Computed values

Task: estimate the PW6B95-D3(BJ)//ωB97X-D3(BJ) result for the gas-phase reaction Si(CH3)3(NHSi(CH3)3) + cyclo[NHSiH2NHSiH2] → Si(CH3)3(cyclo[NSiH2NHSiH2]) + Si(CH3)3(NH2) (second reactant: a molecular model of a silazane ring of two Si; surface modeled: silicon nitride) (remark: not checked against measurements; a structure keeps a stray imaginary mode).
Answer: enthalpy change of the reaction at 298 K -11.8 kJ/mol

Task: estimate the PBE0-D3(BJ) result for the gas-phase reaction Ge(OtBu)4 → Ge(OH)(OtBu)3 + Me2C=CH2 (remark: not checked against measurements).
Answer: reaction enthalpy ΔH<sub>r</sub> at T = 298 K 69.2 kJ/mol and reaction entropy change at 298 K, 1 bar 212 J/(mol K)

Q: What does PBE0-D3(BJ) give for the gas-phase reaction Ta(NEt2)5 → Ta(NHEt)(NEt2)4 + C2H4 (remark: not checked against measurements)?
A: The reaction enthalpy ΔH<sub>r</sub> at T = 298 K is 74.6 kJ/mol and the reaction entropy change at 298 K, 1 bar is 186 J/(mol K).

Task: estimate the rev-vdW-DF2//PBE0-D3(BJ) result for the gas-phase reaction PtCl2(CO)2 → PtCl2(CO) + CO (remark: not checked against measurements).
Answer: reaction enthalpy Δ<sub>r</sub>H at T = 298 K 175.4 kJ/mol